First-principles data

With DFT-HSE06, we obtain for Si2Ge3 (R3m) (at 6 GPa) a calculated band gap of 0.99 eV. As measured, Si0.4Ge0.6 (alloy, amorphous) has an optical gap of 1.53 eV (film, hydrogenated (about 10 at.% H), E04 gap (absorption 10^4 cm-1), photothermal deflection spectroscopy).

With HSE06@PBE, we obtain for Hf2N2O (C2/m) (+1% biaxial strain in the (001) plane) a calculated smallest direct gap of 3.566 eV.

Calculations on trigonal TiPt$_4$S$_4$Se$_6$ (P3m1, trigonal) (under +6.75% shear between [1-100] and [0001]) with SCAN+rVV10 yield a density of states within about 0.4 eV of the Fermi level of 0.180 states/eV per atom.

With DFT-PBEsol, we obtain for tetragonal Mg$_4$LaIn$_3$ (P4/mmm, tetragonal) a volume of 25.7 Å³ per atom.

Calculations on trigonal ZrMo$_2$O$_8$ (P-3m1, trigonal) (at p = 6 GPa) with r2SCAN0 yield a calculated smallest direct gap of 5.478 eV.

With DFT-r2SCAN, we obtain for hexagonal Fe$_3$Ir (P6$_3$/mmc, hexagonal) (biaxial ε$_∥$ = +1.5%, (0001) plane) a density of states within about 0.2 eV of the Fermi level of 1.234 states/eV per atom and a mean in-plane stress, positive in tension of 9.636 GPa.

Calculations on MnAl2 (P4/mmm) with DFT (LDA) yield a density of states within about 0.4 eV of the Fermi level of 0.766 states/eV per atom and a largest spin moment on one atom of 0.000 μB.

Calculations on CsPbCoH6 (Cm) with r2SCANh yield a calculated band gap of 2.77 eV.

With PET-MAD-S 1.6 (machine-learned potential), we obtain for monoclinic Ag$_5$SbSe$_4$ (C2/m, monoclinic) a shear modulus (Hill average) of 12.55 GPa, a Young's modulus (Hill average) of 35.07 GPa, a Poisson's ratio (Hill average) of 0.397, a longitudinal speed of sound in a polycrystal of 3.182 km/s, a transverse speed of sound in a polycrystal of 1.316 km/s and an elastic Debye temperature of 157.3 K.

Calculations on Ta6PtAl (Pm-3) (on the lattice of V6PtAl) with r2SCAN+rVV10 yield a density of states within about 0.2 eV of the Fermi level of 1.050 states/eV per atom.

Calculations on LiFeS2 (I-42d) with PET-OMat-S (machine-learned potential) yield a bulk modulus of 47 GPa.

Calculations on 4H-SnS$_2$ (P6$_3$mc, hexagonal) (uniaxially strained by +2% along [11-20]) with mTASK yield a median energy of the optical transitions of 7.219 eV.

Calculations on Rb4HfO4 (I-42m) with MS-PBEl yield a hole mass (harmonic mean over directions) of 7.219 m_e.

With DFT (LDA), we obtain for monoclinic HfZrVS$_6$ (Cm, monoclinic) (opposite spins on successive (110) layers) (remark: doubtful: it includes the strain energy of another functional's geometry) an energy relative to the ferromagnetic start of 27.08 meV per V atom.

Calculations on tungstenite (WS$_2$) (P6$_3$/mmc, hexagonal) with HSE06+D3 yield a calculated smallest direct gap of 2.358 eV. Experiment gives WS2 (P63/mmc) a smallest direct gap of 2.0 eV (300 K, A exciton transition energy, exciton binding not added).

With DFT-r2SCAN, we obtain for tetragonal SrLaGaO$_4$ (I4mm, tetragonal) a volume of 13.3 Å³ per atom.

With DFT-HSE06, we obtain for orthorhombic SrNbNO$_2$ (Ima2, orthorhombic) a lattice constant a of 7.956 Å, a lattice constant b of 5.759 Å, a lattice constant c of 5.824 Å, a density of 5.639 g/cm³, a mean distance to the nearest neighbour of 2.035 Å and a shortest distance from O to its first shell of neighbours of 1.940 Å.

Calculations on trigonal Ca$_3$Mg$_2$Cu$_2$P$_4$ (P-3m1, trigonal) with DFT-PBEsol yield a volume of 19.2 Å³ per atom.

With DFT-PBEsol, we obtain for orthorhombic Fe$_3$PtPd$_2$Ni$_2$ (Amm2, orthorhombic) (biaxial ε$_∥$ = -1%, (010) plane) a calculated band gap of 0.00 eV.

With DFT-r2SCAN, we obtain for Sr2ZrO2Te2 (I4/mmm) (remark: doubtful) an electron effective mass of 0.55 electron masses.

With DFT-PBEsol, we obtain for tetragonal LiZrPdAl (P4$_2$/mmc, tetragonal) a density of states within about 0.4 eV of the Fermi level of 0.469 states/eV per atom and an energy relative to the F-43m order of 148.6 meV/atom.

With MACE-MPA-0 (machine-learned potential), we obtain for orthorhombic ScAl$_2$N$_3$ (Amm2, orthorhombic) a formation energy of -1.41 eV per atom.

Calculations on tetragonal ZnHg$_4$Se$_2$Te$_3$ (I-4m2, tetragonal) with Stillinger-Weber (force field) yield an elastic constant C44 of 19.60 GPa, a Poisson's ratio (Hill average) of 0.343, a longitudinal speed of sound in a polycrystal of 3.003 km/s, a transverse speed of sound in a polycrystal of 1.468 km/s and an elastic Debye temperature of 157.5 K.

With DFT-HSE06, we obtain for orthorhombic MgIrRuMnC (Pmmm, orthorhombic) (remark: not the ground state) a calculated band gap of 0.00 eV.

Calculations on orthorhombic MnCo$_4$MgAl$_2$ (Pmmm, orthorhombic) with PET-OMat-S (machine-learned potential) yield a shear modulus (Hill average) of 89.94 GPa, a Young's modulus (Hill average) of 225.8 GPa, a Poisson's ratio (Hill average) of 0.256, a longitudinal speed of sound in a polycrystal of 6.538 km/s, a transverse speed of sound in a polycrystal of 3.747 km/s and an elastic Debye temperature of 542.0 K.

Calculations on trigonal Al$_4$B$_2$P$_5$Sb (P3m1, trigonal) with PET-OMat-S (machine-learned potential) yield an elastic constant C44 of 31.05 GPa, a Poisson's ratio (Hill average) of 0.307, a Vickers hardness (empirical estimate) of 5.584 GPa, a longitudinal speed of sound in a polycrystal of 6.668 km/s, a transverse speed of sound in a polycrystal of 3.519 km/s and an elastic Debye temperature of 440.3 K.

With MACE-MPA-0 (machine-learned potential), we obtain for Fe3Co3Pt2 (Pmm2) a formation energy of -0.08 eV per atom.

With PET-OMAD-S (machine-learned potential), we obtain for TlCdSbBr6 (P312) (remark: without LO-TO splitting) a highest zone-center phonon of 164 cm⁻¹.

Calculations on tetragonal SiO$_2$ (I4$_1$/amd, tetragonal) with PBE0 (remark: doubtful: it includes the strain energy of another functional's geometry) yield an energy relative to the C2/m structure of 11.14 meV/atom.

Calculations on monoclinic AuInSn (C2/m, monoclinic) with PET-OMat-S (machine-learned potential) (remark: without LO-TO splitting) yield a highest zone-center phonon of 132 cm⁻¹.

Calculations on Pt3Cu4Sn (C2/m) with PET-OMat-S (machine-learned potential) (remark: without LO-TO splitting) yield a highest zone-center phonon of 211 cm⁻¹.

With MS1, we obtain for cubic TlSrF$_3$ (Pm-3m, cubic) (fixed TlYbF$_3$ cell) a median energy of the optical transitions of 8.269 eV.